First-principles data

Task: estimate the r2SCAN result for AlRaO$_6$I (P312).
Answer: static ε$_r$ 8.8

Task: estimate the TPSS result for cubic K2 O6 Ru1 Ta1 (Fm3̄m).
Answer: spin polarisation of the electronic states near the Fermi level 39.17 % and highest spin magnetic moment among all atomic sites 1.307 μB

Q: What does r2SCAN give for Rh$_2$NiTi$_3$ (P4/mmm)?
A: The N(E) within ~0.2 eV of E$_F$ is 1.192 states/eV per atom.

Q: What does PBEsol give for Hf3CO2 (Immm) (+1% biaxial strain in the (001) plane)?
A: The volume per atom is 11.9 Å^3/atom.

Task: estimate the r2SCAN result for La$_2$BaS$_4$ (Fd-3m).
Answer: hole effective mass m$_h$* harmonically averaged over directions 1.047 m_0 and highest phonon frequency at q = 0 for the cell used in the calculation 285.9 cm-1

Task: estimate the HSE06 result for Cu$_3$TlO$_2$ (P2).
Answer: formation energy per atom -0.46 eV/atom

Q: What does PET-OMat-S (machine-learned potential) give for Zn$_2$BeCaS$_4$ (P3m1)?
A: The formation energy per atom is -1.01 eV/atom.

Task: estimate the rVV10 result for Pt$_5$S$_3$Se$_5$Te$_2$ (P3m1) (-3% biaxial strain in (0001), no Poisson relaxation).
Answer: minimum optical phonon frequency ω$_{min}$ at the Γ point (imaginary modes negative) 16.47 cm-1

Q: What does HISS give for GaYSe$_2$ (Pm) (fixed LaGaSe$_2$ cell)?
A: The calculated E$_g$ is 1.25 eV.

Q: What does HSE06 give for RhPt$_3$ (Pm-3m) (external pressure of 6 GPa)?
A: The calculated E$_g$ is 0.00 eV.

Q: What does vdW-DF3-opt2 give for Al$_2$In$_3$Hf$_3$ (P-62m)?
A: The formation energy per atom is -0.20 eV/atom.

Task: estimate the LDA result for NiCr$_4$AgSe$_8$ (F-43m) (remark: doubtful).
Answer: magnetic moment 0.67 Bohr magnetons per atom

Q: What does r2SCAN give for Ba3Sc2ZrO9 (P-3m1)?
A: The formation energy per atom is -3.23 eV/atom.

Q: What does rMGGAC give for Ca2Pd3Si (R-3m)?
A: The N(E) within ~0.2 eV of E$_F$ is 0.258 states/eV per atom.

Q: What does PBEsol give for Ag$_3$Cs$_3$Sb$_2$ (R-3m)?
A: The volume per atom is 35.6 Å^3/atom.

Task: estimate the PBEsol result for Cu$_3$Rh$_2$ (I4/mmm).
Answer: minimum optical phonon frequency ω$_{min}$ at the Γ point (imaginary modes negative) 96.79 cm-1